NbLaCa2O6 (space group #7), vacant O site, under growth conditions most conducive to the defect, on the 2a site at (0.39, 0.43, 0.19) by r2SCAN with HSE06 band edges (remark: further charges may be stable) => ΔE_f(q = +2) with the Fermi energy at the VBM -5.61 eV, ΔE_f(q = +1) with the Fermi energy at the VBM -2.06 eV, ΔE_f(q = 0) with the Fermi energy at the VBM 2.15 eV
W2Ag2O7 (space group #2), S-for-O substitution, 2i site, fractional coordinates 0.17, 0.51, 0.7, in equilibrium with the competing phases the host would decompose into by r2SCAN with HSE06 band edges => ΔE_f(q = +2) with the Fermi energy at the VBM 5.50 eV, ΔE_f(q = +1) with the Fermi energy at the VBM 5.87 eV, ΔE_f(q = 0) with the Fermi energy at the VBM 6.32 eV